Computed values

[rev-vdW-DF2//r2SCAN+rVV10] low-cristobalite SiO2(101) with 4.9 NH2 per square nanometre, etch step (*O)3Si(NH2) + HCl(g) → (*O)2SiCl(NH2) + *OH (HCl breaking the Si-O back bond), 1.63 nm² cell (remark: not checked against measurements; a proton is already shared or passed in the adsorbed state; the surface is metastable, as it has a lower form): adsorption energy ΔE_ads of the unreacted species (more negative = more strongly bound) = -0.70 eV